DFT results

1. La2PdCu5 (Cmcm): r²SCAN absorptive part of the interband relative permittivity at 3 eV 12, absorptive part of the interband relative permittivity at 5 eV 5.8
2. rhombohedral Ir2 Rh1 Y4 (No. 166): r²SCAN absorptive part of the interband relative permittivity at 3 eV 8.9, absorptive part of the interband relative permittivity at 5 eV 9.5
3. tetragonal Ca2 Ni4 Sb3 Sn1 (No. 115): r²SCAN absorptive part of the interband relative permittivity at 3 eV 8.7, absorptive part of the interband relative permittivity at 5 eV 7.1
4. trigonal O6 Pt1 Sb1 Sr1 (No. 149): r²SCAN absorptive part of the interband relative permittivity at 3 eV 0.28, absorptive part of the interband relative permittivity at 5 eV 4.7
5. rhombohedral Rh1 Ru2 Zr4 (No. 166): r²SCAN absorptive part of the interband relative permittivity at 3 eV 17, absorptive part of the interband relative permittivity at 5 eV 15
6. monoclinic C3 Er2 Mo2 (No. 12): r²SCAN absorptive part of the interband relative permittivity at 0.5 eV 50, absorptive part of the interband relative permittivity at 0.75 eV 37, absorptive part of the interband relative permittivity at 1 eV 35, absorptive part of the interband relative permittivity at 1.25 eV 29, absorptive part of the interband relative permittivity at 1.5 eV 22, absorptive part of the interband relative permittivity at 2 eV 14
7. monoclinic As2 Pd7 Se2 (No. 12): r²SCAN absorptive part of the interband relative permittivity at 0.5 eV 61, absorptive part of the interband relative permittivity at 0.75 eV 50, absorptive part of the interband relative permittivity at 1 eV 37, absorptive part of the interband relative permittivity at 1.25 eV 28, absorptive part of the interband relative permittivity at 1.5 eV 24, absorptive part of the interband relative permittivity at 2 eV 16
8. WC-type MoN: r²SCAN absorptive part of the interband relative permittivity at 3 eV 8.0, absorptive part of the interband relative permittivity at 5 eV 9.0
9. Sc2RhAl (P4/mmm): r²SCAN absorptive part of the interband relative permittivity at 0.5 eV 15, absorptive part of the interband relative permittivity at 0.75 eV 38, absorptive part of the interband relative permittivity at 1 eV 33, absorptive part of the interband relative permittivity at 1.25 eV 19, absorptive part of the interband relative permittivity at 1.5 eV 18, absorptive part of the interband relative permittivity at 2 eV 17
10. monoclinic Al5 Zn2 (No. 15): r²SCAN absorptive part of the interband relative permittivity at 0.5 eV 110, absorptive part of the interband relative permittivity at 0.75 eV 46, absorptive part of the interband relative permittivity at 1 eV 37, absorptive part of the interband relative permittivity at 1.25 eV 56, absorptive part of the interband relative permittivity at 1.5 eV 71, absorptive part of the interband relative permittivity at 2 eV 30
11. tetragonal Ba1 Cu2 (No. 141): r²SCAN absorptive part of the interband relative permittivity at 0.5 eV 48, absorptive part of the interband relative permittivity at 0.75 eV 32, absorptive part of the interband relative permittivity at 1 eV 28, absorptive part of the interband relative permittivity at 1.25 eV 22, absorptive part of the interband relative permittivity at 1.5 eV 25, absorptive part of the interband relative permittivity at 2 eV 13
12. tetragonal Al5 Mn1 Zr1 (No. 123): r²SCAN absorptive part of the interband relative permittivity at 3 eV 14, absorptive part of the interband relative permittivity at 5 eV 14
13. orthorhombic Au2 Mg5 Rh1 (No. 55): r²SCAN absorptive part of the interband relative permittivity at 3 eV 9.6, absorptive part of the interband relative permittivity at 5 eV 3.4
14. orthorhombic Ba3 Ge3 In8 (No. 71): r²SCAN absorptive part of the interband relative permittivity at 0.5 eV 98, absorptive part of the interband relative permittivity at 0.75 eV 65, absorptive part of the interband relative permittivity at 1 eV 47, absorptive part of the interband relative permittivity at 1.25 eV 36, absorptive part of the interband relative permittivity at 1.5 eV 31, absorptive part of the interband relative permittivity at 2 eV 24
15. Ni2IrSb6 (P-31m): r²SCAN absorptive part of the interband relative permittivity at 0.5 eV 23, absorptive part of the interband relative permittivity at 0.75 eV 20, absorptive part of the interband relative permittivity at 1 eV 20, absorptive part of the interband relative permittivity at 1.25 eV 20, absorptive part of the interband relative permittivity at 1.5 eV 30, absorptive part of the interband relative permittivity at 2 eV 46
16. CuZn2Al (Pmmn): r²SCAN absorptive part of the interband relative permittivity at 0.5 eV 51, absorptive part of the interband relative permittivity at 0.75 eV 43, absorptive part of the interband relative permittivity at 1 eV 16, absorptive part of the interband relative permittivity at 1.25 eV 13, absorptive part of the interband relative permittivity at 1.5 eV 27, absorptive part of the interband relative permittivity at 2 eV 45
17. orthorhombic Ag2 In1 Sr1 Zn1 (No. 44): r²SCAN absorptive part of the interband relative permittivity at 0.5 eV 50, absorptive part of the interband relative permittivity at 0.75 eV 42, absorptive part of the interband relative permittivity at 1 eV 28, absorptive part of the interband relative permittivity at 1.25 eV 26, absorptive part of the interband relative permittivity at 1.5 eV 30, absorptive part of the interband relative permittivity at 2 eV 13
18. orthorhombic Al1 Ga1 Y1 (No. 62): r²SCAN absorptive part of the interband relative permittivity at 3 eV 20, absorptive part of the interband relative permittivity at 5 eV 7.5
19. monoclinic La1 O1 Sb1 (No. 12): r²SCAN absorptive part of the interband relative permittivity at 0.5 eV 59, absorptive part of the interband relative permittivity at 0.75 eV 25, absorptive part of the interband relative permittivity at 1 eV 43, absorptive part of the interband relative permittivity at 1.25 eV 12, absorptive part of the interband relative permittivity at 1.5 eV 6.5, absorptive part of the interband relative permittivity at 2 eV 4.1
20. orthorhombic Ba1 Mg1 (No. 74): r²SCAN absorptive part of the interband relative permittivity at 3 eV 7.0, absorptive part of the interband relative permittivity at 5 eV 1.8
21. CaAgZnIn (F-43m): r²SCAN absorptive part of the interband relative permittivity at 3 eV 9.6, absorptive part of the interband relative permittivity at 5 eV 5.5
22. tetragonal Ga4 Pd3 Y2 Zn1 (No. 115): r²SCAN absorptive part of the interband relative permittivity at 3 eV 7.0, absorptive part of the interband relative permittivity at 5 eV 7.0
23. tetragonal As1 O1 Ru1 Tb1 (No. 129): r²SCAN absorptive part of the interband relative permittivity at 3 eV 11, absorptive part of the interband relative permittivity at 5 eV 5.3
24. TiIrZn (Cmcm): r²SCAN absorptive part of the interband relative permittivity at 0.5 eV 17, absorptive part of the interband relative permittivity at 0.75 eV 29, absorptive part of the interband relative permittivity at 1 eV 25, absorptive part of the interband relative permittivity at 1.25 eV 18, absorptive part of the interband relative permittivity at 1.5 eV 17, absorptive part of the interband relative permittivity at 2 eV 18
25. Ce2IrIn8 (P4/mmm): r²SCAN absorptive part of the interband relative permittivity at 3 eV 12, absorptive part of the interband relative permittivity at 5 eV 8.3
26. rhombohedral Ga4 Ni2 Rh1 Y1 (No. 166): r²SCAN absorptive part of the interband relative permittivity at 0.5 eV 52, absorptive part of the interband relative permittivity at 0.75 eV 58, absorptive part of the interband relative permittivity at 1 eV 34, absorptive part of the interband relative permittivity at 1.25 eV 25, absorptive part of the interband relative permittivity at 1.5 eV 19, absorptive part of the interband relative permittivity at 2 eV 15
27. Ni2Ta9Se6 (P-62m): r²SCAN absorptive part of the interband relative permittivity at 3 eV 13, absorptive part of the interband relative permittivity at 5 eV 11
28. tetragonal Co2 Ga1 Zn1 (No. 123): r²SCAN absorptive part of the interband relative permittivity at 0.5 eV 24, absorptive part of the interband relative permittivity at 0.75 eV 32, absorptive part of the interband relative permittivity at 1 eV 31, absorptive part of the interband relative permittivity at 1.25 eV 28, absorptive part of the interband relative permittivity at 1.5 eV 27, absorptive part of the interband relative permittivity at 2 eV 19
29. trigonal Al1 As1 Bi1 O6 (No. 163): r²SCAN absorptive part of the interband relative permittivity at 0.5 eV 0.03, absorptive part of the interband relative permittivity at 0.75 eV 0.00, absorptive part of the interband relative permittivity at 1 eV 0.09, absorptive part of the interband relative permittivity at 1.25 eV 0.92, absorptive part of the interband relative permittivity at 1.5 eV 1.6, absorptive part of the interband relative permittivity at 2 eV 1.4
30. orthorhombic Ni1 Y1 Zn2 (No. 63): r²SCAN absorptive part of the interband relative permittivity at 3 eV 8.3, absorptive part of the interband relative permittivity at 5 eV 5.3
31. tetragonal Ni5 Pt3 (No. 123): r²SCAN absorptive part of the interband relative permittivity at 0.5 eV 81, absorptive part of the interband relative permittivity at 0.75 eV 43, absorptive part of the interband relative permittivity at 1 eV 38, absorptive part of the interband relative permittivity at 1.25 eV 37, absorptive part of the interband relative permittivity at 1.5 eV 31, absorptive part of the interband relative permittivity at 2 eV 19
32. La2Ni6Al (P-3m1): r²SCAN absorptive part of the interband relative permittivity at 3 eV 14, absorptive part of the interband relative permittivity at 5 eV 8.4